Simulation summary

CoGe2 [P4_2/mnm, #136] by HSEsol+SOC -> electronic density of states near the Fermi level (within about 0.2 eV) 0.281 states/eV per atom
Ca5Mg4Al [P4/mmm, #123] by r²SCAN+SOC -> electronic density of states near the Fermi level (within about 0.2 eV) 0.686 states/eV per atom